First-principles data

## ZrSiO4 (I41/amd), vacancy of Si, charge -4, atom: Zr with 8 O at 2.01 to 2.60 Å, 2.7 Å from the defect
HSE06 ΔSCF on r²SCAN geometries results
remark: such values missed their lab check, which had only other elements
Zr 3d XPS chemical shift relative to the defect-free host: -1.93 eV